DFT results

rhombohedral AgO2Tl in R-3m, no. 166, (11-20) facet, 8.6 Å thick
functional: DFT (r2SCAN)
E_vac − E_VBM: 5.33 eV

CuGaTe2 in P3m1, (11-20) surface, 8.5 Å film
functional: mBEEF
E_vac − E_VBM: 4.94 eV

GeS3Sn2, freestanding sheet
functional: DFT-PBEsol
E_vac − E_VBM: 4.56 eV

orthorhombic ordered Mg0.5Zn0.5Te in Pna21, no. 33, (010) facet, 4.4 Å thick
functional: r2SCAN+D3(BJ)-ATM
E_vac − E_VBM: 6.11 eV

trigonal Hf2Se6Ti in P-31m, no. 162, freestanding sheet, layer count 1
functional: MS1
E_vac − E_VBM: 5.54 eV

monoclinic ordered Si0.5Ge0.5 in Cm, no. 8, (010) facet, hydrogen-terminated film, 3.9 Å thick
functional: DFT-PBEsol
E_vac − E_VBM: 4.97 eV

monoclinic AgInTe3Zr in P21/m, no. 11, (010) facet, 8.2 Å thick
functional: HISS
E_vac − E_VBM: 5.44 eV

hexagonal CaCuSb in P63/mmc, no. 194, (11-20) facet, 4.4 Å thick
functional: r2SCAN+SOC
E_vac − E_VBM: 4.25 eV

tetragonal BaSSe2 in P-421m, no. 113, (100) facet, 7.1 Å thick
functional: hybrid DFT (HSE06)
E_vac − E_VBM: 5.75 eV

orthorhombic HgMgS3Zn in Imm2, no. 44, (010) facet, 4.0 Å thick
functional: DFT-PBEsol
E_vac − E_VBM: 5.89 eV

tetragonal Cu2GeMgSe4 in I-42m, no. 121, (100) facet, 8.6 Å thick
functional: HISS
E_vac − E_VBM: 6.38 eV

Ga3AlPSb3 in P3m1, (11-20) surface, 6.3 Å film
functional: HISS+SOC
remark: doubtful: this k-mesh is coarse for a metal
E_vac − E_VBM: 5.57 eV

Ga6SSe5, freestanding sheet
functional: GAM
remark: doubtful
E_vac − E_VBM: 5.80 eV

orthorhombic AsIrTe in Pca21, no. 29, (010) facet, 6.2 Å thick
functional: HISS+SOC
remark: doubtful: the step to a band edge, which was taken from another method's bands, may not hold here
E_vac − E_VBM: 5.62 eV

hexagonal Li2S in P63/mmc, no. 194, (11-20) facet, 7.8 Å thick
functional: DFT-PBEsol
E_vac − E_VBM: 5.04 eV

ordered HfS0.5Se1.5, Te on the Se site (site 1 of 3) in a sheet, 1 in every 18 substituted
functional: rev-vdW-DF2
E_vac − E_VBM: 5.85 eV